DFT results

crystal; space group; case; functional; calculated band-gap energy [eV]
Cd₂ZnSeTe₂; #44; (010) surface, 8.7 Å film; PBE0@PBE; 2.69